Computed values

Calculations on a C<sub>O</sub>-Ca<sub>Al</sub> pair in sapphire (Al<sub>2</sub>O<sub>3</sub>) (charge -1, spin 1, about C1 symmetry, nucleus: Al with 5 O at 1.87 to 2.03 Å and 1 C at 1.91 Å, 1.91 Å from the atom with the most spin) with r2SCAN on HSE06 geometries (remark: the isotropic part lacks core polarization) yield an isotropic ²⁷Al HFCC of -37.1 MHz and a ²⁷Al dipolar hyperfine coupling b (A<sub>∥</sub> = a<sub>iso</sub> + 2b) of 0.88 MHz.
Calculations on a Ca<sub>Al</sub>-Mg<sub>Al</sub> pair in AlN (charge 0, spin 1, about Cs symmetry, nucleus: Al with 4 N at 1.87 to 1.88 Å, 4.86 Å from the atom with the most spin, mean of 2 alike) with PBEsol on HSE06 geometries (remark: the ground state is unsure; the isotropic part lacks core polarization) yield an isotropic ²⁷Al HFCC of -10.2 MHz and a ²⁷Al dipolar hyperfine coupling b (A<sub>∥</sub> = a<sub>iso</sub> + 2b) of 0.33 MHz.